Calculated properties

transition-state theory on r²SCAN+rVV10 run on W (110), bare, reaction Hf(OiPr)4 → Hf(OiPr)3* + OiPr* (Hf(OiPr)4 = tetraisopropoxohafnium) at a full inhibitor layer of butanethiol (bound by BuSH → C4H9S* + ½ H2; 6.1 per nm²), 1.48 nm² cell, gas at 10 Pa (remark: not checked against measurements; a structure isn't fully relaxed; from a constrained structure, not a true saddle; the final products' energy is unknown; with estimated vibrations) finished: log10(net TOF / s⁻¹) at 150 °C, without competing reactions = -105.2, log10(net TOF / s⁻¹) at 250 °C, without competing reactions = -86.2, log10(net TOF / s⁻¹) at 350 °C, without competing reactions = -73.3
transition-state theory on r²SCAN+rVV10 run on bare cubic TaN(100), distorted, reaction HfCp(NMe2)3 → C11H22HfN3* + H* (by C-H scission, on the surface's metal atoms; HfCp(NMe2)3 = (cyclopentadienyl)tris(dimethylamido)hafnium), 1.54 nm² cell, gas at 10 Pa (remark: this method missed its lab check on sticking probabilities; a structure isn't fully relaxed; includes a rearrangement of the surface; the ideal slab's distortion is peculiar to this cell; with estimated vibrations) finished: Arrhenius activation energy for reaction from the adsorbed state (250 °C) = 1.05 eV, log10 of the frequency factor for reaction of the adsorbed molecule in s⁻¹ at 250 °C = 13.3, log10 of the rate constant from the adsorbed state in s⁻¹ at 250 °C = 3.2
rev-vdW-DF2//r²SCAN+rVV10 run on bare Ru(0001), reaction [C5H14NSi]* + HfCp(NMe2)3 → NMe2* + [C5H14NSi]Hf(C5H5)(NMe2)2* (HfCp(NMe2)3 = (cyclopentadienyl)tris(dimethylamido)hafnium) at a full inhibitor layer of (dimethylamino)trimethylsilane (bound by SiMe3(NMe2) → SiC5H14N* + ½ H2; 1.9 per nm²), 1.57 nm² cell (remark: not checked against measurements; from a constrained structure, not a true saddle) finished: activation barrier from the adsorbed state = 3.35 eV
r²SCAN+rVV10 run on bare TiN(100), reaction EtI → C2H4I* + H* (by C-H scission, with the H going to the surface's N; EtI = iodoethane), 1.16 nm² cell (remark: this method missed its lab check on barriers; a lower path may exist) finished: activation barrier from the adsorbed state = 1.09 eV, ETS relative to the separated reactants = 0.38 eV
transition-state theory on optB88-vdW//r²SCAN+rVV10 run on amorphous MoO3 with 4.1 OH per nm² (a model of molybdenum's native oxide), carrying the product of O-H* + MoF6 → O-MoF5* + HF, reaction MoF5* + H2 → MoHF4* + HF, 1.46 nm² cell, gas at 10 Pa (remark: not checked against measurements; from a constrained structure, not a true saddle; one patch of a glass that a learned potential made; the precursor's own reaction is doubtful; with estimated vibrations) finished: Arrhenius activation energy for reaction from the adsorbed state (250 °C) = 1.61 eV, log10 of the rate constant from the adsorbed state in s⁻¹ at 250 °C = -4.0, lg of the reactive collision probability at the surface at 250 °C = -16.3
transition-state theory on optB88-vdW//r²SCAN+rVV10 run on dehydrated amorphous SiO2 with 1.4 free OH groups per nm² and strained, exposed Si atoms, reaction O-H* + Ru(tmm)(CO)3 → O-Ru(CO)3(tmm·H)* (Ru(tmm)(CO)3 = tricarbonyl(trimethylenemethane)ruthenium) at a full inhibitor layer of (dimethylamino)trimethylsilane (bound by SiMe3(NMe2) → SiC3H9* + C2H6N*; 0.7 per nm²), 1.45 nm² cell, gas at 10 Pa (remark: not checked against measurements; one patch of a glass that a learned potential made; the slab has a lower form; with estimated vibrations) finished: Arrhenius activation energy for reaction from the adsorbed state (250 °C) = 1.09 eV, log10 of the rate constant from the adsorbed state in s⁻¹ at 250 °C = 2.2, log10 of the rate constant of the reverse reaction in s⁻¹ at 250 °C = 1.8, log10 of the forward turnover frequency in s⁻¹ at 250 °C, neglecting the reverse reaction = -3.3
transition-state theory on r²SCAN+rVV10 run on Cu (111), bare, reaction [C4H11O3Si]* + Ru(tmm)(CO)3 → [C4H11O3Si]Ru(tmm)(CO)2* + CO (Ru(tmm)(CO)3 = tricarbonyl(trimethylenemethane)ruthenium) at a full inhibitor layer of butyltrihydroxysilane (bound by Si(nBu)(OH)3 → SiC4H11O3* + ½ H2; 5.4 per nm²), 1.48 nm² cell, gas at 10 Pa (remark: not checked against measurements; from a constrained structure, not a true saddle; the reference layer relaxed to a lower form; with estimated vibrations) finished: log10 of the frequency factor for reaction of the adsorbed molecule in s⁻¹ at 250 °C = 12.6, log10 of the rate constant from the adsorbed state in s⁻¹ at 250 °C = -47.6
rev-vdW-DF2//r²SCAN+rVV10 run on a-HfO2 (6.7 OH/nm²), reaction HfCl4 → HfCl3* + Cl* at a full inhibitor layer of butyltrihydroxysilane (bound by Si(nBu)(OH)3 + OH* → SiC4H11O3* + H2O; 4.2 per nm²), 1.19 nm² cell (remark: not checked against measurements; one patch of a glass that a learned potential made; the reference layer relaxed to a lower form) finished: reaction energy to the adsorbed products, relative to the separated reactants = 0.27 eV
transition-state theory on r²SCAN+rVV10 run on Mo (110), bare, reaction C8H17S* → C8H16 + SH* at a full inhibitor layer of 1-octanethiol (bound by OctSH → C8H17S* + ½ H2; 5.9 per nm²), 1.54 nm² cell (remark: this method missed its lab check on layers' densities and losses; a higher saddle may lie on the way; with estimated vibrations) finished: log10(net TOF / s⁻¹) at 150 °C, without competing reactions = -10.1, log10(net TOF / s⁻¹) at 250 °C, without competing reactions = -5.6, log10(net TOF / s⁻¹) at 350 °C, without competing reactions = -2.5, log10(net TOF / s⁻¹) at 450 °C, without competing reactions = -0.3
transition-state theory on r²SCAN+rVV10 run on Co (0001), bare, reaction C2H3O2* + H2 → AcOH + H* at a full inhibitor layer of acetic acid (bound by AcOH → C2H3O2* + ½ H2; 6.8 per nm²), 1.47 nm² cell, gas at 10 Pa (remark: this method missed its lab check on layers' densities and losses; other bonds change too) finished: Arrhenius activation energy for product desorption into the gas phase at 250 °C = 0.68 eV, log10 of the frequency factor for desorption of the gaseous product in s⁻¹ at 250 °C = 17.8, log10 of the desorption rate constant of the gaseous product in s⁻¹ at 250 °C = 11.3
transition-state theory on optB88-vdW//r²SCAN+rVV10 run on AlN(0001), with NH2 on three in four of the top Al atoms and NH3 on the rest, carrying the product of Ru(chd)(CO)3 → Ru(chd)(CO)2* + CO, H2 adsorbed, 1.00 nm² cell (remark: not checked against measurements; the polar slab has an unscreened field) finished: Arrhenius E_des for intact molecular desorption at 250 °C = 0.25 eV, log10 of the rate coefficient for molecular desorption in s⁻¹ at 150 °C = 12.5, log10 of the rate coefficient for molecular desorption in s⁻¹ at 250 °C = 13.0
transition-state theory on rev-vdW-DF2//r²SCAN+rVV10 run on a-Al2O3 (7.2 OH/nm²), reaction [C4H10O3P]* + Mo(PhEt)2 → [C4H10O3P]Mo(PhEt)* + PhEt (Mo(PhEt)2 = bis(ethylbenzene)molybdenum) at a full inhibitor layer of butylphosphonic acid (bound by BuPO3H2 + OH* → PC4H10O3* + H2O; 5.4 per nm²), less one molecule per cell,, 1.11 nm² cell, gas at 10 Pa (remark: not checked against measurements; crowded by its periodic images; from a constrained structure, not a true saddle; one patch of a glass that a learned potential made; the products lie above the transition state; the reference layer relaxed to a lower form; the separated products may be too high; the slab has a lower form; with estimated vibrations) finished: log10(net TOF / s⁻¹) at 150 °C, without competing reactions = -24.8